Q: What does r2SCAN meta-GGA give for Ag1 Ba1 F6 In1 (No. 149)?
A: The shortest In–F distance is 2.08 Å, the shortest Ag–F distance is 2.44 Å and the shortest Ba–F distance is 2.61 Å.